Calculated properties

- In2SbAs [F-43m]: HSE06 (remark: doubtful: it includes the strain energy of another functional's geometry) relative energy vs. P-4m2 ordering 2.696 meV per atom
- ZrHf3O8 [I-42d]: WC (remark: doubtful: it includes the strain energy of another functional's geometry) relative energy vs. P-4m2 ordering 0.297 meV per atom
- RbYCdN2 [Ima2]: LDA (remark: doubtful: it includes the strain energy of another functional's geometry) relative energy vs. P-4m2 ordering 115.4 meV per atom
- GaAlN2 [Ima2]: PBE+D3(BJ) (remark: doubtful: it includes the strain energy of another functional's geometry) relative energy vs. P-4m2 ordering 3.361 meV per atom
- Al2AsSb [P-4m2], P222 site ordering: PBEsol relative energy vs. P-4m2 ordering 0.000 meV per atom